Simulation summary

Calculations on C₄H₁₄Cl₂N₂ (P2₁/c, no. 14) with r2SCAN+rVV10 yield an avg. Bader vol. (C) of 8.1 Å3, an avg. Bader vol. (H) of 4.9 Å3, an avg. Bader vol. (N) of 13.0 Å3 and an avg. Bader vol. (Cl) of 34.4 Å3.